Computed values

We ran r2SCAN on a two-dimensional structure of AgBrCl and found that its density of states within about 0.4 eV of the Fermi level is 0.773 states/eV per atom.
When neutral tantalum on the niobium site (Ta$_{Nb}$) (site 3 of 4) in Ta$_{4}$Nb$_{4}$AsP$_{7}$ (Cm) (supercell size: 32 atoms) is calculated with MS-PBEl, the density of states within about 0.4 eV of the Fermi level is 0.191 states/eV per atom.
When TiTa$_{5}$Al$_{2}$C$_{4}$ (P-3m1) is calculated with HSE06, the density of states within about 0.4 eV of the Fermi level is 0.190 states/eV per atom.
When substitutional indium on the zinc site (In$_{Zn}$) (site 2 of 2) in Sr$_{4}$Pd$_{5}$Zn$_{3}$ (P-6m2) (1/9 substitution) is calculated with HSE06, the density of states within about 0.4 eV of the Fermi level is 0.332 states/eV per atom.